First-principles data

MoOCl4* → MoOCl3* + Cl* on Mo(110) already carrying 14.3 × 10¹⁴ Zn adatoms/cm², 1.12 nm² cell; harmonic transition-state theory on r2SCAN+rVV10//rev-vdW-DF2 (remark: the same calculation in rev-vdW-DF2 missed its lab check on clean surfaces' barriers; DFT didn't follow the whole path; may be too fast, as any rise to the separated fragments isn't counted); log₁₀ of the forward rate constant kf (s⁻¹) at 200 °C: 8.8; log₁₀ of the forward rate constant kf (s⁻¹) at 300 °C: 9.5; log₁₀ of the forward rate constant kf (s⁻¹) at 400 °C: 10.0; log10 of the reaction probability per incident gas molecule at 300 °C: 0.0
decomposition of surface-bound SiHOC(CH3)(CHC(CH3)(O)) to adsorbed acetylacetonate and adsorbed SiH on ruthenium (10-11), acac: acetylacetonate; harmonic transition-state theory on rev-vdW-DF2 (remark: this method missed its lab check on barriers); log₁₀ of the forward rate constant kf (s⁻¹) at 200 °C: 9.2; log₁₀ of the forward rate constant kf (s⁻¹) at 300 °C: 9.8; log₁₀ of the forward rate constant kf (s⁻¹) at 400 °C: 10.3; log₁₀(k_−1/s⁻¹), reverse step, per site with θ = 1 for each reacting adsorbate, T = 300 °C: 1.5